Computed values

[r²SCAN] bcc Mo Σ3(110) twist GB with C solute, 1.19 solute atoms per nm² (remark: this method missed its lab check): minimum segregation energy over all sites, relative to the most stable bulk Mo site (negative if bound) = -1.27 eV